First-principles data

Within r2SCAN, neutral interstitial oxygen in Au$_{3}$Ag$_{3}$Al$_{2}$ (P$\bar{6}$2m, #189) (calculated in a cell of 24 atoms) is found to have a maximum host-atom displacement of 0.377 Å. Neutral interstitial nitrogen in K$_{2}$ZrTaO$_{6}$ (Fm$\bar{3}$m, #225) (calculated in a cell of 30 atoms) was studied in r2SCAN, where its maximum host-atom displacement equals 0.466 Å. A neutral Ni interstitial in MgNi6Ga8 (R-3) (30-atom cell) was studied in r2SCAN, where its maximum host-atom displacement equals 0.131 Å. A neutral O interstitial in Zr3CoPtNiAl3 (P3) (27-atom cell) was studied in r2SCAN, where its maximum host-atom displacement equals 0.315 Å. Within r2SCAN, a neutral O interstitial in CaV4O8 (P1) (26-atom cell) (remark: doubtful: the cells may differ in a second way, such as a distortion that only some of them made, so their differences needn't come from the stated change) is found to have a maximum host-atom displacement of 1.347 Å. Within r2SCAN, neutral interstitial hydrogen in Rb$_{4}$MnBr$_{6}$ (R$\bar{3}$c, #167) (calculated in a cell of 44 atoms) is found to have a maximum host-atom displacement of 0.737 Å. Within r2SCAN, a neutral potassium interstitial in CsKCdSn (Amm2, #38) (calculated in a cell of 32 atoms) is found to have a maximum host-atom displacement of 2.075 Å. A neutral Cu interstitial in NbCl3Br (C2/m) (30-atom cell) was studied in r²SCAN+D3(BJ), where its maximum host-atom displacement equals 0.109 Å. Neutral interstitial nitrogen in CaPt$_{2}$O$_{4}$ (P4$_{2}$/mmc, #131) (calculated in a cell of 28 atoms) was studied in r2SCAN, where its maximum host-atom displacement equals 2.492 Å. Within r2SCAN, neutral interstitial hydrogen in BaTiF$_{5}$ (C2/c, #15) (calculated in a cell of 42 atoms) is found to have a maximum host-atom displacement of 1.128 Å. Within r2SCAN, neutral interstitial oxygen in YScAuAg (F$\bar{4}$3m, #216) (calculated in a cell of 32 atoms) is found to have a maximum host-atom displacement of 0.575 Å. Neutral interstitial hydrogen in Be$_{12}$Pd (I4/mmm, #139) (calculated in a cell of 52 atoms) was studied in r2SCAN, where its maximum host-atom displacement equals 0.232 Å. Within r2SCAN, a neutral aluminum interstitial in LaRuPd$_{2}$Al$_{4}$ (R$\bar{3}$m, #166) (calculated in a cell of 32 atoms) is found to have a maximum host-atom displacement of 1.955 Å. A neutral lead interstitial in Pb$_{2}$CdSSe$_{2}$ (I4mm, #107) (calculated in a cell of 30 atoms) was studied in r2SCAN, where its maximum host-atom displacement equals 0.669 Å. A neutral H interstitial in FeSeS (P213) (24-atom cell) was studied in r2SCAN, where its maximum host-atom displacement equals 0.079 Å. Within PBEsol, a neutral silicon interstitial in Au$_{5}$SiSb (P4/mmm, #123) (calculated in a cell of 28 atoms) is found to have a maximum host-atom displacement of 1.477 Å.